Calculated properties

Formula  Case  Functional  Calculated VBM–CBM gap [eV]
Pb$_{2}$O$_{3}$  (001) thin film, ~9 Å thick  hybrid DFT (HSE06)  1.60